Computed values

| Crystal | Case | Method | Bader charge of the reacting W atom at the transition state [e] | Bader charge of the reacting Ta atom at the transition state [e] | Bader charge of the reacting N atom at the transition state [e] |
|---|---|---|---|---|---|
| bare W(110) | reaction Ta(NtBu)(NMe2)3 → Ta(NtBu)(NMe2)2* + NMe2* (Ta(NtBu)(NMe2)3 = (tert-butylimido)tris(dimethylamido)tantalum) at a full inhibitor layer of (dimethylamino)trimethylsilane (bound by SiMe3(NMe2) → SiC5H14N* + ½ H2; 2.0 per nm²), less one molecule per cell,, 1.48 nm² cell | r²SCAN+rVV10 | 0.40 | 1.93 | -1.21 |